crystal & case & functional & remark & thermochemical onset at 0 K [eV] \\
\hline
reaction C$_3$H$_6$(g) + e⁻ → CH$_3$CHCH⁺(g, rearranged) + H⁻(g) + e⁻ & parent molecule: propene & ωB97M-V//ωB97X-D3(BJ) & not checked against measurements & 11.14 \\
gas-phase dissociative ionization e⁻ + AlCl3(NCMe) → AlCl3⁺ + MeCN + 2 e⁻ & NCMe: acetonitrile & PBE0-D3(BJ)//ωB97X-D3(BJ) & not checked against measurements & 12.46 \\